Simulation summary

According to r²SCAN, substitutional Ga on the Pt site (Ga_Pt) in L12 PtCu3 (1 in 8) has a cell parameter a of 3.679 Å, a mean dopant–neighbour distance over the 12 closest atoms of 2.587 Å and a volume change per atom of -0.355 %.
According to HSE, a (010) slab of Zn3In (space group Cmcm, No. 63) (12.6 Å film) has a vacuum work function of 4.12 eV.
At the GGA-PBEsol level, ordered Cs0.25K0.75VN2 (space group P-4m2, No. 115) shows a conduction-band effective mass of 0.20 m_e.
At the r²SCAN level, OsSbTe (space group P21/c, No. 14) shows a cell parameter a of 6.663 Å, a lattice parameter b of 6.565 Å and a lattice parameter c of 6.734 Å.